Calculations on a 5-atom Fe cluster on TiN(111), with a full layer of O in the places of the next N (unreacted with the surface) with r2SCAN+rVV10 (remark: this method missed its lab check; a larger cell may hold a lower, longer shape; an idealized termination) yield an energy of the heaped or upright form less the flat-lying form of -0.21 eV.

With r2SCAN+rVV10, we obtain for Mn_4 on clean Ta-terminated θ-TaN(0001) (unreacted with the surface) (remark: this method missed its lab check; the slab's magnetism may be an artefact) an energy of the heaped or upright form less the flat-lying form of 1.66 eV.

With r2SCAN+rVV10, we obtain for cluster of 6 Ti atoms on Pt(111) (unreacted with the surface) (remark: this method missed its lab check; a larger cell may hold a lower, longer shape; rests on an intact structure that is metastable against reacting with the surface; the heaped form may be barely stable, or a saddle) an energy of the heaped or upright form less the flat-lying form of 2.39 eV.

Calculations on the GaAs(110)-supported Mn_5 cluster (bare support) (unreacted with the surface) with rev-vdW-DF2 (remark: the same calculation in r2SCAN+rVV10 missed its lab check; a larger cell may hold a lower, longer shape; the flat form isn't level) yield an energy of the heaped or upright form less the flat-lying form of 0.44 eV.

Calculations on Bi3 on S-deficient monolayer MoS2 (freestanding, one S vacancy per 16 top S sites) (unreacted with the surface) with GGA-PBEsol (remark: the same calculation in r2SCAN+rVV10 missed its lab check; the flat form isn't level) yield an energy of the heaped or upright form less the flat-lying form of -0.35 eV.

Calculations on Zn_2 adsorbed on pristine β-Mo2N(001) (unreacted with the surface) with GGA-PBEsol (remark: the same calculation in r2SCAN+rVV10 missed its lab check) yield an energy of the heaped or upright form less the flat-lying form of 0.82 eV.

Calculations on Ag_6 cluster supported on a MoSe2 monolayer (unreacted with the surface) with HSE06+D3(BJ)//r2SCAN+rVV10 (remark: the same calculation in r2SCAN+rVV10 missed its lab check; the flat form isn't level) yield an energy of the heaped or upright form less the flat-lying form of -0.23 eV.

With rev-vdW-DF2, we obtain for a 4-atom Ni cluster on β-Si3N4(10-10) with 4.5 NH2 and 4.5 NH per nm² (unreacted with the surface) (remark: the same calculation in r2SCAN+rVV10 missed its lab check; an atom lies within the surface; a lower flat form between the capping groups may have been missed) an energy of the heaped or upright form less the flat-lying form of -0.41 eV.

With GGA-PBEsol, we obtain for a cluster of 3 Fe atoms on adsorbate-free Si(100) in the p(2×2) buckled-dimer reconstruction (unreacted with the surface) (remark: the same calculation in r2SCAN+rVV10 missed its lab check; may include a change of the surface itself; an atom lies within the surface; the two forms lie at unlike depths, so it's no preference of shape; rests on an intact structure that is metastable against reacting with the surface; the flat form isn't level) an energy of the heaped or upright form less the flat-lying form of 0.69 eV.

With rev-vdW-DF2, we obtain for the MgO(100)-supported Re_3 cluster (bare support) (unreacted with the surface) (remark: the same calculation in r2SCAN+rVV10 missed its lab check; the flat form isn't level) an energy of the heaped or upright form less the flat-lying form of -0.14 eV.

Calculations on cluster of 5 Sb atoms on Ir(111) (unreacted with the surface) with r2SCAN+rVV10 (remark: this method missed its lab check; the program warned about an electronic state) yield an energy of the heaped or upright form less the flat-lying form of 3.38 eV.

With RPBE, we obtain for the TiC(100)-supported Nb_5 cluster (bare support) (unreacted with the surface) (remark: the same calculation in r2SCAN+rVV10 missed its lab check) an energy of the heaped or upright form less the flat-lying form of 0.56 eV.